First-principles data

Pt$_4$Se$_3$S (I$\bar{4}$2m, tetragonal) | SG4 | bulk modulus 126 GPa
Ru$_5$Pt (P$\bar{6}$2m, hexagonal) | HSE06 | bulk modulus 354 GPa
B3N2P (C222) | PET-MAD-S 1.6 (machine-learned potential) | bulk modulus 261 GPa
ZrAu4 (I4/m) | PET-OMat-S (machine-learned potential) | bulk modulus 142 GPa
ZrAuAg2 (I4/mmm) | PBEsol | bulk modulus 143 GPa
SrGa$_2$S$_2$Se$_2$ (Cccm, orthorhombic) | PET-MAD-S 1.6+D3(BJ) (machine-learned potential) | bulk modulus 39 GPa
PtSbTe (Pmn2$_1$, orthorhombic) | PBEsol | bulk modulus 105 GPa
Cd$_4$HgSe$_2$Te$_3$ (R3m, rhombohedral) | Stillinger-Weber (force field) | bulk modulus 46 GPa
Ca$_3$Li$_2$Zn$_2$P$_4$ (P$\bar{3}$m1, trigonal) | PET-OMat-S (machine-learned potential) | bulk modulus 57 GPa
InGa$_4$BSb$_6$ (P3m1, trigonal) | PBEsol | bulk modulus 53 GPa
AgZrSe$_2$ (P$\bar{3}$m1, trigonal) | HSE06 | bulk modulus 74 GPa
Rh$_3$P$_3$I$_5$Cl (P31m, trigonal) | LDA | bulk modulus 45 GPa